With DFT-LDA, we obtain for NiCo3Fe6 in Amm2 (remark: doubtful: it includes the strain energy of another functional's geometry) an energy of mixing from Fe3Co2 and Fe3Ni2 in the Fmmm structure of 23.95 meV/atom.